* NbMoSe3Te in P3m1, Cl substituting for Se (site 1 of 3), 1 in 12: r2SCAN+D3(BJ) (remark: doubtful: the cells may differ in a second way, such as a distortion that only some of them made, so their differences needn't come from the stated change) ΔE_sub 0.4 eV
* Y2TaNbO8 in C2, N substituting for O (site 4 of 4), 1 in 16: PBEsol ΔE_sub 5.4 eV
* B2 nickel monoaluminide in Pm3̄m, indium substitutional on aluminum (InAl), 1 out of 16: PET-OMAD-S (machine-learned potential) ΔE_sub 1.4 eV
* tin germanide SnGe₃ in P3m1, antimony substitutional on germanium (SbGe) (next to 4 Ge), 1 out of 27: r2SCAN ΔE_sub 0.5 eV
* galena (lead sulfide) in Fm3̄m, selenium substitutional on sulfur (SeS), 1 out of 16: r2SCAN ΔE_sub 0.1 eV
* Al₂PAs in Pm, selenium substitutional on arsenic (SeAs) (site 2 of 3), 1 out of 6: SevenNet-0 (machine-learned potential) ΔE_sub -0.5 eV
* magnesium zinc oxide MgZn₃O₄ in P3m1, yttrium substitutional on magnesium (YMg), 1 out of 4: PBEsol ΔE_sub -0.6 eV
* PbMgSeTe in R3m, gallium substitutional on lead (GaPb), 1 out of 7: r2SCAN+rVV10 ΔE_sub 1.0 eV
* Ga₄Sb₃P in P4̄3m, lead substitutional on gallium (PbGa), 1 out of 16: PBEsol ΔE_sub 1.3 eV
* strontium niobium oxide SrNb₃O₆ in R3m, yttrium substitutional on strontium (YSr), 1 out of 7: r2SCAN ΔE_sub -0.4 eV
* GeSi₂N₄ in Pm, carbon substitutional on nitrogen (CN) (site 4 of 8), 1 out of 16: rVV10 (remark: doubtful: it includes the strain energy of another functional's geometry) ΔE_sub 3.1 eV
* zirconium niobium carbide Zr₃NbC₄ in R3̄m, tin substitutional on niobium (SnNb), 1 out of 4: r2SCAN ΔE_sub 5.4 eV
* titanium vanadium sulfide TiVS₄ in P3̄m1, aluminum substitutional on vanadium (Al_{V}), (0001)-oriented, in-plane biaxial strain of -2.4%, 1 of 4 sites doped: PET-OMat-S (machine-learned potential) (remark: doubtful: it includes the strain energy of another functional's geometry) ΔE_sub 1.1 eV
* GaAl₂PAs₂ in P3m1, germanium substitutional on arsenic (GeAs) (next to 4 Al), 1 out of 8: PBEsol ΔE_sub 1.7 eV
* YScIn2N4 in R3m, Ba substituting for Y, 1 in 4: SevenNet-0 (machine-learned potential) ΔE_sub 3.9 eV
* pyrochlore lanthanum dititanate, antimony substitutional on titanium (SbTi), 1 out of 8: AM05 (remark: doubtful: it includes the strain energy of another functional's geometry) ΔE_sub 6.4 eV
* CdHgSTe in R3m, bismuth substitutional on tellurium (BiTe), 1 out of 7: PBEsol ΔE_sub 1.6 eV
* Ge3Si in P3m1, Sn substituting for Ge (site 5 of 9), 1 in 27: PBEsol ΔE_sub 0.3 eV
* yttrium platinum bismuth antimonide Y₂Pt₂BiSb in R3m, silicon substitutional on antimony (SiSb), 1 out of 4: PBEsol (remark: doubtful: it includes the strain energy of another functional's geometry) ΔE_sub 0.8 eV
* Sn2S3Se in P3m1, Ge substituting for Sn (next to 3 S and 3 Se), 1 in 8: r2SCAN (remark: doubtful: it includes the strain energy of another functional's geometry) ΔE_sub 0.9 eV
* PtPdSi in F-43m, Al substituting for Si, 1 in 8: PBE ΔE_sub -0.4 eV
* alpha-Si3N4 in P31c, O substituting for N (site 2 of 4), 1 in 16: MACE-MPA-0+D3(BJ) (machine-learned potential) ΔE_sub -1.5 eV
* Al₂SbAs in P4̄m2, phosphorus substitutional on arsenic (PAs), 1 out of 8: AM05 (remark: doubtful: it includes the strain energy of another functional's geometry) ΔE_sub -0.1 eV
* wurtzite AlAs in P63mc, P substituting for As, 1 in 24: PET-MAD-S 1.6 (machine-learned potential) ΔE_sub -0.2 eV
* barium hafnium zirconium oxide Ba₂HfZrO₆ in P4/mmm, chlorine substitutional on oxygen (ClO) (next to 2 Hf), 1 out of 18: PBEsol ΔE_sub 4.4 eV
* intermetallic ZrNi₄Sn in F4̄3m, antimony substitutional on tin (SbSn), 1 out of 4: PBEsol ΔE_sub 0.3 eV
* SbBN₂ in P3̄m1, carbon substitutional on nitrogen (CN) (next to 3 Sb), 1 out of 16: rev-vdW-DF2 ΔE_sub 3.4 eV
* MnPTe₃, silicon substitutional on phosphorus (SiP) in a sheet, 1 out of 6: r2SCAN (remark: doubtful: it includes the strain energy of another functional's geometry) ΔE_sub -0.9 eV
* Pd3Li in Pm-3m, Pb substituting for Li, 1 in 8: revPBE (remark: doubtful: it includes the strain energy of another functional's geometry) ΔE_sub 0.5 eV
* In₆Al₂N₇As in Cm, germanium substitutional on indium (GeIn) (site 5 of 6), 1 out of 12: LDA (remark: doubtful: it includes the strain energy of another functional's geometry) ΔE_sub 0.3 eV
* ruthenium dioxide in P4₂/mnm, chlorine substitutional on oxygen (ClO), 1 out of 16: PBEsol ΔE_sub 2.5 eV
* Hf3Zr2Se10 in P-3m1, Te substituting for Se (site 1 of 5), 1 in 30: r2SCAN (remark: doubtful: it includes the strain energy of another functional's geometry) ΔE_sub 0.9 eV